Simulation summary

Q: What does harmonic transition-state theory on RPBE//rev-vdW-DF2 give for CH<sub>3</sub>NCH(ads) → CH<sub>3</sub>NC(ads) + H(ads) on the Mo(321) surface?
A: The log10 of the forward rate constant in s⁻¹ at 200 °C is 8.5, the log10 of the forward rate constant in s⁻¹ at 300 °C is 9.3, the log10 of the forward rate constant in s⁻¹ at 400 °C is 10.0 and the log₁₀(k_−1/s⁻¹), reverse step, per site with θ = 1 for each reacting adsorbate, T = 300 °C is 4.3.

Task: estimate the harmonic transition-state theory on optB88-vdW//rev-vdW-DF2 result for the elementary step SiI<sub>3</sub>CH<sub>3</sub>* + * → SiI<sub>2</sub>CH<sub>3</sub>* + I* on NbSi<sub>2</sub>(10-12) with Si termination (remark: the same calculation in rev-vdW-DF2 missed its lab check on barriers; an adsorbed state has a lower form, perhaps behind a barrier).
Answer: log10 of the forward rate constant in s⁻¹ at 200 °C 10.0, log10 of the forward rate constant in s⁻¹ at 300 °C 10.4 and log10 of the forward rate constant in s⁻¹ at 400 °C 10.7

Task: estimate the harmonic transition-state theory on rev-vdW-DF2 result for the elementary step CH<sub>2</sub>OH* + * → HCHO* + H* on CoSi<sub>2</sub>(111) with Si termination (remark: this method missed its lab check on barriers).
Answer: log10 of the forward rate constant in s⁻¹ at 200 °C 5.8, log10 of the forward rate constant in s⁻¹ at 300 °C 6.9, log10 of the forward rate constant in s⁻¹ at 400 °C 7.7 and log₁₀(k_−1/s⁻¹), reverse step, per site with θ = 1 for each reacting adsorbate, T = 300 °C 3.8

Q: What does harmonic transition-state theory on r2SCAN+rVV10//rev-vdW-DF2 give for the reaction CHNH* → CH* + NH* on Al-terminated Al3Ti(110) (remark: the same calculation in rev-vdW-DF2 missed its lab check on barriers)?
A: The log10 of the forward rate constant in s⁻¹ at 200 °C is 8.7, the log10 of the forward rate constant in s⁻¹ at 300 °C is 9.5, the log10 of the forward rate constant in s⁻¹ at 400 °C is 10.1 and the log₁₀(k_−1/s⁻¹), reverse step, per site with θ = 1 for each reacting adsorbate, T = 300 °C is -2.3.

Q: What does harmonic transition-state theory on optB88-vdW//rev-vdW-DF2 give for the reaction AlH2I* → AlHI* + H* on Al/Co-terminated CoAl(110) (remark: the same calculation in rev-vdW-DF2 missed its lab check on barriers)?
A: The log10 of the forward rate constant in s⁻¹ at 200 °C is 13.0, the log10 of the forward rate constant in s⁻¹ at 300 °C is 13.0, the log10 of the forward rate constant in s⁻¹ at 400 °C is 13.0, the log₁₀(k_−1/s⁻¹), reverse step, per site with θ = 1 for each reacting adsorbate, T = 300 °C is 11.6 and the log10 of the reactive sticking coefficient at 300 °C is 0.0.

Task: estimate the harmonic transition-state theory on rev-vdW-DF2 result for the reaction Ru(EtCp)(dmpd)* → Ru(dmpd)* + (EtCp)* on Ru(0001) precovered with 10.1 H per nm² (1.59 nm² cell, dmpd: 2,4-dimethylpentadienyl) (remark: this method missed its lab check on clean surfaces' barriers; the layer rearranges into a higher form than its reference, and a lower one may exist; the search may have missed a lower arrangement of the layer; DFT didn't follow the whole path; the saddle is mainly another motion than the bond's breaking; may be too fast, as any rise to the separated fragments isn't counted).
Answer: log10 of the forward rate constant in s⁻¹ at 200 °C -2.5, log10 of the forward rate constant in s⁻¹ at 300 °C 0.2 and log10 of the forward rate constant in s⁻¹ at 400 °C 2.1

Q: What does harmonic transition-state theory on r2SCAN+rVV10//rev-vdW-DF2 give for the reaction CCCC* → CCC* + C* on Al/Ni-terminated NiAl(110) (remark: the same calculation in rev-vdW-DF2 missed its lab check on barriers)?
A: The log10 of the forward rate constant in s⁻¹ at 200 °C is -2.8, the log10 of the forward rate constant in s⁻¹ at 300 °C is -0.1, the log10 of the forward rate constant in s⁻¹ at 400 °C is 1.7 and the log₁₀(k_−1/s⁻¹), reverse step, per site with θ = 1 for each reacting adsorbate, T = 300 °C is -0.4.

Q: What does harmonic transition-state theory on r2SCAN+rVV10//rev-vdW-DF2 give for the reaction WO2F2* → WOF2* + O* on W(110) (remark: the same calculation in rev-vdW-DF2 missed its lab check on barriers)?
A: The log10 of the forward rate constant in s⁻¹ at 200 °C is 9.9, the log10 of the forward rate constant in s⁻¹ at 300 °C is 10.3, the log10 of the forward rate constant in s⁻¹ at 400 °C is 10.7, the log₁₀(k_−1/s⁻¹), reverse step, per site with θ = 1 for each reacting adsorbate, T = 300 °C is 5.5 and the log10 of the reactive sticking coefficient at 300 °C is 0.0.

Task: estimate the harmonic transition-state theory on RPBE//rev-vdW-DF2 result for CCHCHCCHO(ads) → CHCCHCHC(ads) + O(ads) on the Rh(211) surface.
Answer: log10 of the forward rate constant in s⁻¹ at 200 °C 1.7, log10 of the forward rate constant in s⁻¹ at 300 °C 3.6, log10 of the forward rate constant in s⁻¹ at 400 °C 5.0 and log₁₀(k_−1/s⁻¹), reverse step, per site with θ = 1 for each reacting adsorbate, T = 300 °C 1.0

Task: estimate the harmonic transition-state theory on rev-vdW-DF2 result for dissociation of adsorbed RhI<sub>2</sub> into adsorbed RhI and an adsorbed I atom on Si-terminated MnP-type RhSi(011) (axes b < a < c) (remark: this method missed its lab check on barriers).
Answer: log10 of the forward rate constant in s⁻¹ at 200 °C 8.2, log10 of the forward rate constant in s⁻¹ at 300 °C 9.0, log10 of the forward rate constant in s⁻¹ at 400 °C 9.5 and log₁₀(k_−1/s⁻¹), reverse step, per site with θ = 1 for each reacting adsorbate, T = 300 °C 11.4

Task: estimate the harmonic transition-state theory on RPBE//rev-vdW-DF2 result for the reaction Hacac* → acac* + H* on Sc/Si-terminated ScSi(010) (axes c < a < b) (Hacac: acetylacetone (enol), acac: acetylacetonate) (remark: the program warned about an electronic state).
Answer: log10 of the forward rate constant in s⁻¹ at 200 °C 7.0, log10 of the forward rate constant in s⁻¹ at 300 °C 8.1, log10 of the forward rate constant in s⁻¹ at 400 °C 8.8, log₁₀(k_−1/s⁻¹), reverse step, per site with θ = 1 for each reacting adsorbate, T = 300 °C -0.4 and log10 of the reactive sticking coefficient at 300 °C -0.1

Q: What does harmonic transition-state theory on r2SCAN+rVV10//rev-vdW-DF2 give for CH<sub>3</sub>C(CH<sub>3</sub>)OH(ads) → CH<sub>3</sub>C(CH<sub>3</sub>)O(ads) + H(ads) on the Ir(111) surface (remark: the same calculation in rev-vdW-DF2 missed its lab check on barriers)?
A: The log10 of the forward rate constant in s⁻¹ at 200 °C is 6.5, the log10 of the forward rate constant in s⁻¹ at 300 °C is 7.6, the log10 of the forward rate constant in s⁻¹ at 400 °C is 8.4 and the log₁₀(k_−1/s⁻¹), reverse step, per site with θ = 1 for each reacting adsorbate, T = 300 °C is 5.7.

Task: estimate the harmonic transition-state theory on r2SCAN+rVV10//rev-vdW-DF2 result for the dissociation of adsorbed CHC to adsorbed CH and C on the Si termination of IrSi(011) (cell with b < a < c) (remark: the same calculation in rev-vdW-DF2 missed its lab check on barriers; the barrier may be too low, as DFT didn't follow the whole path).
Answer: log10 of the forward rate constant in s⁻¹ at 200 °C -16.0, log10 of the forward rate constant in s⁻¹ at 300 °C -10.8, log10 of the forward rate constant in s⁻¹ at 400 °C -7.2 and log₁₀(k_−1/s⁻¹), reverse step, per site with θ = 1 for each reacting adsorbate, T = 300 °C 2.7

Task: estimate the harmonic transition-state theory on optB88-vdW//rev-vdW-DF2 result for the reaction Mo(NH2)F6* → Mo(HF)(NH)F5* on Mo/N-terminated β-Mo2N(001) (remark: the same calculation in rev-vdW-DF2 missed its lab check on barriers; only an estimate, as no saddle converged).
Answer: log10 of the forward rate constant in s⁻¹ at 200 °C 0.9, log10 of the forward rate constant in s⁻¹ at 300 °C 3.0 and log10 of the forward rate constant in s⁻¹ at 400 °C 4.5

Task: estimate the harmonic transition-state theory on RPBE//rev-vdW-DF2 result for the reaction SiH4* + Cl* → SiH3* + HCl* on Si-terminated NiSi2(111) (remark: only an estimate, as no saddle converged).
Answer: log10 of the forward reaction rate per site in s⁻¹ at unit coverages and 200 °C -4.4, log10 of the forward reaction rate per site in s⁻¹ at unit coverages and 300 °C -1.7, log10 of the forward reaction rate per site in s⁻¹ at unit coverages and 400 °C 0.2 and log₁₀(k_−1/s⁻¹), reverse step, per site with θ = 1 for each reacting adsorbate, T = 300 °C 3.5

Q: What does harmonic transition-state theory on RPBE//rev-vdW-DF2 give for the reaction Ti(N(CH3)2)4* → Ti(CH3NCH2)(N(CH3)2)3* + H* on Al-terminated γ-TiAl(110) (remark: DFT didn't follow the whole path; the reactant is unbound in this method, so this means little)?
A: The log10 of the forward rate constant in s⁻¹ at 200 °C is -1.0, the log10 of the forward rate constant in s⁻¹ at 300 °C is 1.5 and the log10 of the forward rate constant in s⁻¹ at 400 °C is 3.2.

Task: estimate the harmonic transition-state theory on optB88-vdW//rev-vdW-DF2 result for the reaction TaH(Cp)* → Ta(Cp)* + H* on Si-terminated TaSi2(10-12) (remark: the same calculation in rev-vdW-DF2 missed its lab check on barriers).
Answer: log10 of the forward rate constant in s⁻¹ at 200 °C 7.6, log10 of the forward rate constant in s⁻¹ at 300 °C 8.6, log10 of the forward rate constant in s⁻¹ at 400 °C 9.4 and log₁₀(k_−1/s⁻¹), reverse step, per site with θ = 1 for each reacting adsorbate, T = 300 °C 9.1

Q: What does harmonic transition-state theory on RPBE//rev-vdW-DF2 give for the reaction BC* → B* + C* on Si-terminated PtSi(011) (axes b < a < c) (remark: the surface itself rearranges; a much lower path may exist)?
A: The log10 of the forward rate constant in s⁻¹ at 200 °C is -9.5, the log10 of the forward rate constant in s⁻¹ at 300 °C is -5.5, the log10 of the forward rate constant in s⁻¹ at 400 °C is -2.7 and the log₁₀(k_−1/s⁻¹), reverse step, per site with θ = 1 for each reacting adsorbate, T = 300 °C is 4.8.

Q: What does harmonic transition-state theory on rev-vdW-DF2 give for the reaction Mo((CH3)3CN)2(N(CH3)2)2* → Mo((CH3)3CN)2(CH3NCH2)(N(CH3)2)* + H* on Si-terminated hexagonal MoSi2(10-11) (remark: this method missed its lab check on barriers; further bonds break past the saddle)?
A: The log10 of the forward rate constant in s⁻¹ at 200 °C is 3.4, the log10 of the forward rate constant in s⁻¹ at 300 °C is 5.1, the log10 of the forward rate constant in s⁻¹ at 400 °C is 6.3, the log₁₀(k_−1/s⁻¹), reverse step, per site with θ = 1 for each reacting adsorbate, T = 300 °C is -1.4 and the log10 of the reactive sticking coefficient at 300 °C is -0.1.

Task: estimate the harmonic transition-state theory on optB88-vdW//rev-vdW-DF2 result for the reaction Ru(Me-amd)2* → Ru(CH3NC(CH3)NCH2)(Me-amd)* + H* on Ru/Si-terminated CsCl-type RuSi(110) (Me-amd: N,N'-dimethylacetamidinate) (remark: the same calculation in rev-vdW-DF2 missed its lab check on barriers; the barrier may be far too high, as the path may not begin at the reactant's lowest pose).
Answer: log10 of the forward rate constant in s⁻¹ at 200 °C -0.4, log10 of the forward rate constant in s⁻¹ at 300 °C 2.1, log10 of the forward rate constant in s⁻¹ at 400 °C 3.8 and log₁₀(k_−1/s⁻¹), reverse step, per site with θ = 1 for each reacting adsorbate, T = 300 °C 6.4

Task: estimate the harmonic transition-state theory on optB88-vdW//rev-vdW-DF2 result for the reaction Ta(CH3O)4* → Ta(CH3O)3* + CH3O* on Al-terminated Al3Ta(110) (remark: the same calculation in rev-vdW-DF2 missed its lab check on barriers).
Answer: log10 of the forward rate constant in s⁻¹ at 200 °C 3.4, log10 of the forward rate constant in s⁻¹ at 300 °C 5.3, log10 of the forward rate constant in s⁻¹ at 400 °C 6.7 and log₁₀(k_−1/s⁻¹), reverse step, per site with θ = 1 for each reacting adsorbate, T = 300 °C 8.1

Q: What does harmonic transition-state theory on r2SCAN+rVV10//rev-vdW-DF2 give for the reaction SiCl3CH3* → SiCl2CH3* + Cl* on Cu(111) (remark: the same calculation in rev-vdW-DF2 missed its lab check on barriers)?
A: The log10 of the forward rate constant in s⁻¹ at 200 °C is 4.3, the log10 of the forward rate constant in s⁻¹ at 300 °C is 5.8, the log10 of the forward rate constant in s⁻¹ at 400 °C is 6.8, the log₁₀(k_−1/s⁻¹), reverse step, per site with θ = 1 for each reacting adsorbate, T = 300 °C is -2.0 and the log10 of the reactive sticking coefficient at 300 °C is -5.9.

Task: estimate the harmonic transition-state theory on rev-vdW-DF2 result for TiH(NH<sub>2</sub>)* → Ti(NH<sub>2</sub>)* + H* on N/Ti-terminated TiN(100) (remark: this method missed its lab check on barriers).
Answer: log10 of the forward rate constant in s⁻¹ at 200 °C -4.2, log10 of the forward rate constant in s⁻¹ at 300 °C -1.1, log10 of the forward rate constant in s⁻¹ at 400 °C 1.0 and log₁₀(k_−1/s⁻¹), reverse step, per site with θ = 1 for each reacting adsorbate, T = 300 °C 10.6

Task: estimate the harmonic transition-state theory on optB88-vdW//rev-vdW-DF2 result for *SiCl<sub>2</sub>N(CH<sub>3</sub>)<sub>2</sub> → *N(CH<sub>3</sub>)<sub>2</sub> + *SiCl<sub>2</sub> on the Si-terminated (111) facet of C54-TiSi<sub>2</sub> (remark: the same calculation in rev-vdW-DF2 missed its lab check on barriers).
Answer: log10 of the forward rate constant in s⁻¹ at 200 °C 6.8, log10 of the forward rate constant in s⁻¹ at 300 °C 8.1, log10 of the forward rate constant in s⁻¹ at 400 °C 9.0 and log₁₀(k_−1/s⁻¹), reverse step, per site with θ = 1 for each reacting adsorbate, T = 300 °C 11.1